formula  symmetry  functional  result
BeZnTe$_{2}$  P3m1  PET-OMAD-S+D3(BJ) (machine-learned potential)  G$_{Hill}$ 31.15 GPa; Young's modulus E in the Hill approximation 79.20 GPa; C$_{11}$ 97.80 GPa; C$_{12}$ 37.94 GPa; C$_{13}$ 30.95 GPa; C$_{33}$ 125.3 GPa
SrNiCuZn  R3m  PET-OMat-S (machine-learned potential)  G$_{Hill}$ 23.82 GPa; Young's modulus E in the Hill approximation 62.33 GPa; C$_{11}$ 123.2 GPa; C$_{12}$ 54.90 GPa; C$_{13}$ 19.10 GPa; C$_{33}$ 79.50 GPa
ordered EuSe$_{0.5}$Te$_{0.5}$  Pmmn  PET-OMat-S (machine-learned potential)  G$_{Hill}$ 26.10 GPa; Young's modulus E in the Hill approximation 63.81 GPa; Voigt-Reuss-Hill Poisson ratio ν$_{VRH}$ 0.223; v$_{L}$ (polycrystal) 3.322 km/s; polycrystalline shear wave velocity 1.985 km/s; θ$_{D}$ from elastic constants 206.0 K
K$_{3}$Cu$_{3}$As$_{2}$  R$\bar{3}$m  PBEsol  G$_{Hill}$ 13.35 GPa; Young's modulus E in the Hill approximation 34.55 GPa; C$_{11}$ 47.36 GPa; C$_{12}$ 13.91 GPa; C$_{13}$ 19.35 GPa
Ga$_{3}$AlNSbAs$_{2}$  Pm  PET-MAD-S 1.6 (machine-learned potential)  G$_{Hill}$ 40.90 GPa; Young's modulus E in the Hill approximation 103.7 GPa; maximum zone-centre vibrational frequency of the computational cell 526.2 cm-1; ΔE$_{mix}$ vs. Pm Ga$_{3}$AlNAs$_{3}$ and Pm Ga$_{3}$AlNSb$_{3}$ 19.17 meV atom⁻¹; Voigt-Reuss-Hill Poisson ratio ν$_{VRH}$ 0.267; v$_{L}$ (polycrystal) 4.949 km/s
Mg4O3F2  C2/m  PET-OMAD-S (machine-learned potential)  G$_{Hill}$ 75.71 GPa; Young's modulus E in the Hill approximation 186.2 GPa; Voigt-Reuss-Hill Poisson ratio ν$_{VRH}$ 0.230; v$_{L}$ (polycrystal) 8.157 km/s; polycrystalline shear wave velocity 4.832 km/s; θ$_{D}$ from elastic constants 729.4 K
KNa$_{2}$P  Pmmn  HSE03  G$_{Hill}$ 10.91 GPa; Young's modulus E in the Hill approximation 27.12 GPa; Voigt-Reuss-Hill Poisson ratio ν$_{VRH}$ 0.243; v$_{L}$ (polycrystal) 4.334 km/s; polycrystalline shear wave velocity 2.526 km/s; θ$_{D}$ from elastic constants 274.1 K
HfCuAg  I4mm  PET-OMat-S (machine-learned potential)  G$_{Hill}$ 28.41 GPa; Young's modulus E in the Hill approximation 79.25 GPa; C$_{11}$ 132.5 GPa; C$_{12}$ 128.0 GPa; C$_{13}$ 107.1 GPa; C$_{33}$ 185.4 GPa
ordered Ta$_{0.5}$Nb$_{0.5}$Mo$_{3}$  Amm2  PET-OMAD-S (machine-learned potential)  G$_{Hill}$ 81.94 GPa; Young's modulus E in the Hill approximation 220.4 GPa; Voigt-Reuss-Hill Poisson ratio ν$_{VRH}$ 0.345; v$_{L}$ (polycrystal) 5.568 km/s; polycrystalline shear wave velocity 2.710 km/s; θ$_{D}$ from elastic constants 361.2 K
BaAl$_{2}$Si$_{2}$  P$\bar{3}$m1  PET-OMat-S (machine-learned potential)  G$_{Hill}$ 23.04 GPa; Young's modulus E in the Hill approximation 60.04 GPa; C$_{11}$ 92.95 GPa; C$_{12}$ 26.40 GPa; C$_{13}$ 32.26 GPa; C$_{33}$ 89.58 GPa
Bi2S2Se  R-3m  PET-OMat-S+D3(BJ) (machine-learned potential)  G$_{Hill}$ 18.91 GPa; Young's modulus E in the Hill approximation 48.50 GPa; C$_{11}$ 80.37 GPa; C$_{12}$ 28.24 GPa; C$_{13}$ 22.09 GPa; C$_{33}$ 44.37 GPa
SrMgPdGe$_{2}$  I$\bar{4}$m2  PET-MAD-S 1.6 (machine-learned potential)  G$_{Hill}$ 36.89 GPa; Young's modulus E in the Hill approximation 93.19 GPa; C$_{11}$ 102.2 GPa; C$_{12}$ 37.10 GPa; C$_{13}$ 49.69 GPa; C$_{33}$ 116.9 GPa